| crystal | system | method | remark | result |
|---|---|---|---|---|
| dried amorphous SiO2, with strained, exposed Si and 1.4 free OH per nm² | reaction GeCl4 → GeCl3* + Cl*, 1.45 nm² cell | HSE06-D3(BJ)//r2SCAN+rVV10 | r2SCAN+rVV10 missed its lab check on barriers; one patch of a glass that a learned potential made; the slab has a lower form | transition-state energy relative to the adsorbed state 0.62 eV; transition-state energy relative to the separated reactants -0.10 eV |
| otherwise bare Si(001)-(2×1) | reaction Ga(CH3)2* → GaCH3* + CH3* (decomposition of an adsorbed fragment; the group's CH3 moves to a surface Si atom that is three or more bonds from its site, and its Ga atom bonds to a surface Si atom that is two bonds from its site) at the two atoms of one dimer (Si-Ga(CH3)2 and Si-CH3), lateral cell area of 2.36 nm² | rev-vdW-DF2//r2SCAN+rVV10 | r2SCAN+rVV10 missed its lab check on barriers; a state with two lone dangling bonds may have a lower, spin-polarized form | activation energy 0.25 eV; E_a,rev 1.19 eV |